Computed values

Pd₆PtZn₂ in P4₂/mnm | DFT-r2SCAN | density of states at the Fermi energy: 0.88 per eV per atom
MgWPt6 in Fm-3m | DFT-r2SCAN | density of states at the Fermi energy: 0.67 per eV per atom
YSc₂Cu₂ in Cmcm | DFT-r2SCAN | density of states at the Fermi energy: 0.88 per eV per atom
RbPt3 in Pmmn | DFT-r2SCAN | density of states at the Fermi energy: 0.57 per eV per atom
Sc₂ZrSnB in P4/mmm | DFT-r2SCAN | density of states at the Fermi energy: 0.42 per eV per atom
CaPb₂As₂ in R-3m | r2SCAN+rVV10 | density of states at the Fermi energy: 0.018 per eV per atom
BaFeGa₃ in Pm-3m | DFT-r2SCAN | density of states at the Fermi energy: 0.34 per eV per atom
Ti2MnCu in P4/mmm | DFT-r2SCAN | density of states at the Fermi energy: 1.16 per eV per atom